Calculations on 12H-Na2Ba6Mn2Ru2O17 with r2SCAN+U yield an elastic constant (C11) of 133 GPa, an elastic constant (C12) of 54.0 GPa, an elastic constant (C13) of 46.3 GPa, an elastic constant (C33) of 164 GPa and an elastic constant (C44) of 35.9 GPa.